| Compound | System | Method | Remark | ΔE_seg for the lowest-energy segregation site, bulk TiSi₂ substitutional reference (negative = attractive) [eV] |
|---|---|---|---|---|
| Mo substituting for Ti at the (011) twin boundary in C54 TiSi2 | one solute atom per 1.13 nm², with a the shortest axis and c the longest | DFT (PBEsol) | not checked against measurements | 0.07 |